{"compound": "reaction Ir(acac)* + O* → Ir(CH3C(O)CC(CH3)O)* + OH* on Ir(211)", "system": "acac: acetylacetonate", "method": "RPBE//rev-vdW-DF2", "E_act vs. separately adsorbed reactants [eV]": 1.82}
{"compound": "aqueous cleavage of the Al-N bond of [Al(OH)3-NH2]⁻ (a cluster model of AlN in an alkali) by water", "system": "3 further explicit waters, in pure water, hydrolysis", "method": "ωB97M-V/SMD//B3LYP-D4", "remark": "this method missed its lab check; includes the metal's uptake of water; the metal may hold too few waters", "free energy of the pre-reaction complex with respect to the isolated reactants at 25 °C [kJ/mol]": -51.0, "relative Gibbs free energy of the Al–N cleavage TS at 25 °C (separated reactants = 0) [kJ/mol]": -45.1, "relative free energy of the product complex (PC) at 25 °C, with the sum of the isolated reactants set to zero [kJ/mol]": -64.8}
{"compound": "low-density a-InGaZnO4 model with ρ = 5.53 g·cm⁻³", "system": "O atom (bonded to 1 In, 1 Ga and 1 Zn at 1.84 to 2.17 Å), defect-free, quenched sample 2", "method": "r2SCAN meta-GGA", "remark": "such values missed their lab check; a learned potential made the glass", "C_Q(¹⁷O) [MHz]": 5.79, "η (EFG)": 0.34}
{"compound": "monoclinic HfO2", "system": "aluminum–hydrogen defect pair (Al(Hf)–H(i)), net spin 1 μB at charge -1 and 0 μB at charge -2, in a metastable form at charge -2", "method": "HSE06 hybrid DFT", "remark": "one charge is never the lowest (negative U); one charge would lose its carrier to a band; depends on the cell's size", "generalized coordinate change ΔQ, charge states -1/-2 [amu^½ Å]": 2.42, "ΔR_max between charge states -1 and -2 [Å]": 0.14}
{"compound": "gaseous tris(trimethylsilyl)antimony (Sb(SiMe3)3)", "system": "Si atom (bonded to 3 C and Sb; one of 3 alike), isolated molecule", "method": "HSE06 ΔSCF on r2SCAN+rVV10 geometries", "remark": "its lab check passed, but lacked some of these elements", "Si 2p3/2 core ionization energy (vacuum-level reference, calibrated using one measured peak) [eV]": 105.38, "Si 2p3/2 CLS relative to Si coordinated to 4 H in an isolated SiH4 molecule [eV]": -1.72}
{"compound": "corundum (Al2O3)", "system": "germanium–hydrogen defect pair (Ge(Al)–H(i)), charge -2, atom: O with 3 Al at 1.80 to 1.91 Å and 1 Ge at 2.04 Å, 2.0 Å from the defect", "method": "PBEsol ΔSCF on r2SCAN geometries", "remark": "such values missed their lab check", "binding-energy shift of the O 1s photoemission peak from its position in the defect-free material [eV]": -1.55}
{"compound": "single Pt atom on freestanding pristine monolayer WSe2 in the 1H phase", "system": "where it lands, in a periodic sheet of 81 atoms", "method": "HSE06+rVV10 on r2SCAN+rVV10 geometries", "HOMO energy relative to the vacuum level on the atom's side [eV]": -5.50, "LUMO energy relative to the vacuum level on the atom's side [eV]": -3.46}
{"compound": "H-covered Si(001)-(2×1) having one Sb atom as the nearest non-bonded neighbour of the reaction site among equivalent top-layer sites", "system": "reaction H* + H* → H2(g) (recombinative desorption) at neighbouring atoms of two dimers in one row (Si-H and Si-H), no H on Sb, 2.36 nm² cell", "method": "rev-vdW-DF2//r2SCAN+rVV10", "remark": "r2SCAN+rVV10 missed its lab check on barriers", "activation barrier [eV]": 2.09, "reverse activation energy from the adsorbed products [eV]": -0.07, "overall activation energy, largest rise from any state to a later one, with desorption included [eV]": 2.24}
{"compound": "TiN(001)/m-ZrO2(010)/TiN(001) stack with 5.5 extra O atoms per nm²", "system": "added O atom (bonded to 1 Ti at 1.76 Å and 1 Zr at 2.00 Å with an angle of 135°; 1.8 Å into the monoclinic ZrO2(010) from the electrode's outer plane) at interstitial O (1.8 Å into the monoclinic ZrO2(010) from the electrode's outer plane) in a stack", "method": "r2SCAN ΔSCF", "remark": "atoms' shifts narrowly missed their lab check; one small model of the interface; includes a wider rearrangement of the stack; the shift's zero is unsure by a few tenths of an eV", "O 1s core-level shift relative to the mean binding energy 3 to 5.5 Å from the metal in defect-free monoclinic ZrO2(010) [eV]": -1.17}
{"compound": "clean ruthenium (0001) surface", "system": "reaction RuCp2 → C10H9Ru* + H* (by C-H scission; RuCp2 = bis(cyclopentadienyl)ruthenium), 1.01 nm² cell", "method": "optB88-vdW//r2SCAN+rVV10", "remark": "not checked against measurements", "reaction energy to the adsorbed products, relative to the separated reactants [eV]": -2.11}
{"compound": "cubic BAs", "system": "substitutional cobalt on the boron site (Co(B)), charge -1, 3 unpaired electrons", "method": "GGA-PBEsol", "remark": "its small supercell probably lowers the symmetry; from a small supercell, whose images affect the defect strongly", "d(Co–As) for the 4 closest As atoms [Å]": 2.20, "radial force constant kr between Co and each of its 4 nearest As neighbours [eV/Å²]": 12.1}
{"compound": "an adlayer of atomic Co on Co/Si-terminated CoSi(100)", "system": "1.17 nm² cell", "method": "rev-vdW-DF2", "remark": "the surface itself rearranges; lies above a mixture of thinner and denser layers in rev-vdW-DF2", "WF at 5.1 per nm² [eV]": 4.78, "average QTAIM (Bader) charge per adsorbate at 5.1 nm⁻² [e]": -0.13, "WF at 7.7 per nm² [eV]": 4.84, "average QTAIM (Bader) charge per adsorbate at 7.7 nm⁻² [e]": -0.10, "WF at 10.2 per nm² [eV]": 5.02, "average QTAIM (Bader) charge per adsorbate at 10.2 nm⁻² [e]": -0.10}